r2SCAN+rVV10 predicts that a surface Ru atom (bonded to 9 Ru, and to Cl and W of the adsorbate; 0.1 Å above the adsorbate-free surface's top heavy atom; one of 2 alike) beside the adsorbed product of the step WCl4* → WCl3* + Cl* (earlier: WCl5 dissociates at its bond to Cl) on uncovered (0001) face of ruthenium (0.99 nm⁻² coverage) (remark: the product may have lower forms) has a d<sub>min</sub>(Ru–Ru) of 2.59 Å, a length of the longest ruthenium–ruthenium bond of 2.84 Å, a Ru–Cl bond length to the adsorbate of 2.47 Å and a Ru–W bond length to the adsorbate of 3.02 Å.